Simulation summary

tetragonal SrAg2Si2 (space group I4/mmm), +3% equibiaxial strain in (001), other strain components zero by RPBE => density of states within about 0.2 eV of the Fermi energy 0.320 states/eV per atom
monoclinic Ni3Sn2Bi2 (space group Cm) by optB86b-vdW (remark: doubtful: it includes the strain energy of another functional's geometry) => heat of formation -0.12 eV per atom